Computed values

## Fe3Pt2Ni7 (space group #123), neutral Ni vacancy (next to 4 Fe, 6 Ni and 2 Pt), 48 atoms per supercell
DFT (PBEsol) results
N(E) within ~0.4 eV of EF: 0.910 states/eV per atom
spin polarization around the Fermi energy: -53.10 %
total spin moment ms of the cell: 56.37 μB
maximum local spin moment: 3.043 μB